{"compound": "Nb6VPt", "space_group": "Pm-3", "method": "r2SCAN", "shortest Nb–Nb distance [Å]": 2.57, "nearest-neighbour Nb–V distance [Å]": 2.89, "nearest-neighbour Nb–Pt distance [Å]": 2.90}
{"compound": "CsPbTmBr6", "space_group": "#149", "method": "r2SCAN+rVV10", "nearest-neighbour Tm–Br distance [Å]": 2.76, "nearest-neighbour Pb–Br distance [Å]": 3.01, "nearest-neighbour Cs–Br distance [Å]": 3.55}
{"compound": "ordered Na0.25Li0.75NbO3", "space_group": "#204", "method": "r2SCAN", "nearest-neighbour Nb–O distance [Å]": 1.98, "nearest-neighbour Li–O distance [Å]": 2.08, "nearest-neighbour Na–O distance [Å]": 2.68}
{"compound": "Ce2CoRu", "space_group": "#59", "method": "r2SCAN", "nearest-neighbour Ce–Co distance [Å]": 2.04, "nearest-neighbour Ce–Ru distance [Å]": 2.22}
{"compound": "TlSrHoCl6", "space_group": "#163", "method": "r2SCAN+rVV10", "nearest-neighbour Ho–Cl distance [Å]": 2.62, "nearest-neighbour Sr–Cl distance [Å]": 2.88, "nearest-neighbour Tl–Cl distance [Å]": 3.17}
{"compound": "YbAg2Se2", "space_group": "#164", "method": "r2SCAN", "nearest-neighbour Ag–Se distance [Å]": 2.76, "nearest-neighbour Yb–Se distance [Å]": 2.94}
{"compound": "C14H10N8S2", "space_group": "#2", "method": "r2SCAN+rVV10", "nearest-neighbour C–H distance [Å]": 1.08, "shortest N–N distance [Å]": 1.29, "nearest-neighbour C–N distance [Å]": 1.32, "shortest C–C distance [Å]": 1.39, "nearest-neighbour C–S distance [Å]": 1.75}
{"compound": "Cs4Pu3O10", "space_group": "Amm2", "method": "r2SCAN", "nearest-neighbour Pu–O distance [Å]": 1.86, "nearest-neighbour Cs–O distance [Å]": 3.07}